Calculations on MgZn4O5 (Cmc21) with DFT (r2SCAN) yield a shear modulus G of 44 GPa and an E of 119 GPa.
Calculations on La16Ni7FeIr8O48 (P-1, #2) with r²SCAN+U yield a shear modulus G of 49 GPa and an E of 134 GPa.
With DFT (r2SCAN), we obtain for LaAu3Zn2 (Cmcm) a shear modulus G of 15 GPa and an E of 43 GPa.
Calculations on CuCd2InSe4 (Cm) with r²SCAN+rVV10 yield a shear modulus G of 17 GPa and an E of 47 GPa.
With r²SCAN+rVV10, we obtain for Hf3ZnC2 (P63/mmc, #194) a shear modulus G of 105 GPa and an E of 259 GPa.
With r²SCAN+rVV10, we obtain for Co8Pt (I4/mmm, #139) a shear modulus G of 106 GPa and an E of 271 GPa.
Calculations on HoFe4Al8 (I4/mmm) with DFT (r2SCAN) yield a shear modulus G of 90 GPa and an E of 216 GPa.
With r²SCAN+U, we obtain for Cs2MnF4 (cesium tetrafluoromanganate(II)) (I4/mmm, #139) a shear modulus G of 16 GPa and an E of 42 GPa.
Calculations on TbDyC4 (C2/m, #12) with DFT (r2SCAN) yield a shear modulus G of 47 GPa and an E of 124 GPa.
Calculations on LiMnI3 (R-3, #148) with r²SCAN+U+rVV10 yield a shear modulus G of 12 GPa and an E of 31 GPa.
With DFT (r2SCAN), we obtain for NbNiB (Cmcm, #63) a shear modulus G of 149 GPa and an E of 374 GPa.
With DFT (r2SCAN), we obtain for Mn5Ga2Si (C2/m, #12) a shear modulus G of 77 GPa and an E of 193 GPa.